Calculated properties

Q: What does HSE06 ΔSCF on r²SCAN geometries give for a Zn atom (neighbours O at 1.80, 1.89 and 2.10 Å; nearest metal Ga at 2.63 Å; 2.49 Å from the defect) at an O vacancy (charge +2; the missing O was bonded to 2 Ga and 2 Zn; nearest metals Zn at 1.8 Å, Zn at 2.5 Å, Ga at 2.5 Å, Ga at 2.6 Å and Zn at 3.5 Å) in low-density amorphous InGaZnO4 (5.24 g/cm³) (remark: not checked against measurements; a learned potential made the glass; includes a lasting rearrangement of the glass; without the cell's charged background, about 0.2 eV higher per unit of positive charge)?
A: The Zn 2p core-level binding energy shift relative to the Zn average in the defect-free film is 0.92 eV.